Simulation summary

According to PBE, the (100) facet of copper silver sulfide (AgCuS) (space group Cmcm) (5.9 Å thick film) (remark: doubtful: it includes the strain energy of another functional's geometry) has a specific surface energy of 0.26 J/m^2.
According to RPBE, Al-site Pb in In2AlGaO6 (space group R3) (1 out of 4) (remark: doubtful) has a cell spin magnetic moment of 0.481 μ_B and a max. atomic spin moment m_s of 0.108 μ_B.
At the PET-OMat-S (machine-learned potential) level, the (110) facet of MnCoNi2 (space group Pmmm) (4.1 Å thick film) shows a specific surface energy of 1.90 J/m^2.
At the optB88-vdW level, a neutral F interstitial in C (space group Fd-3m) (54-atom cell, from the pure elements) (remark: doubtful: it includes the strain energy of another functional's geometry) shows a defect formation enthalpy ΔH_f of 13.24 eV.